DFT results

We ran r2SCAN meta-GGA on a gold-for-titanium substitution (AuTi) (site 2 of 2) in D024 Pd3Ti (P63/mmc, hexagonal) (1 in 12) and found that its density of states within about 0.4 eV of the Fermi level is 0.335 states/eV per atom.
We ran DFT-LDA on Ni substituting for Ti in C54 TiSi2 (Fddd) (1 in 12) and found that its density of states within about 0.4 eV of the Fermi level is 0.383 states/eV per atom.
When Ta2NbZrSiGe (Imm2, orthorhombic) is calculated with GAM, the density of states within about 0.4 eV of the Fermi level is 0.472 states/eV per atom and the energy of mixing from ZrNbTa2Ge2 and ZrNbTa2Si2 in the P4mm structure is 6.069 meV/atom.
When a neutral gallium-on-gold antisite defect (GaAu) in intermetallic Y3Au2Ga (P4/mmm, tetragonal) (24-atom cell) is calculated with HISS, the density of states within about 0.4 eV of the Fermi level is 0.425 states/eV per atom.